Crystal, Space group, System, measured, Theory, Result
LaMgPdSi₂(100) surface, I4̄m2, 12.5 Å film, -, DFT-PBEsol, electron work function 3.81 eV
YAM (YAM), -, "neutral yttrium vacancy defect (VY) (site 4 of 4), 60-atom cell", -, DFT-r2SCAN, calculated largest energy gap near the Fermi level 3.935 eV; calculated highest occupied to lowest unoccupied eigenvalue gap 0.393 eV
Cs₂Ga₂OP₂, C2/m, -, -, DFT-r2SCAN, mean atomic volume 25.1 Å³ per atom
In₂Pt₅Rh, Pbam, "neutral antisite rhodium on the indium sublattice (RhIn), 32-atom cell", -, DFT-PBEsol, electronic density of states near the Fermi level (within about 0.4 eV) 0.883 states/eV per atom
Ge₃S₂SnTe₂, Pm, "selenium substitutional on sulfur (SeS) (5-fold site), 1 in 8", -, SevenNet-l3i5 (machine-learned potential), energy of substitution -0.07 eV
B2 cobalt aluminide, -, -, -, DFT-PBEsol, electronic density of states near the Fermi level (within about 0.4 eV) 0.514 states/eV per atom
Al₈CoLa₂, P4/mmm, -, -, DFT-r2SCAN, electronic density of states near the Fermi level (within about 0.4 eV) 0.328 states/eV per atom
copper germanium selenide(100) surface, Cmc2₁, 11.7 Å film, bulk Cu2GeSe3 (Imm2): band gap 0.8 eV, DFT-PBEsol, calculated lowest direct bandgap 0.417 eV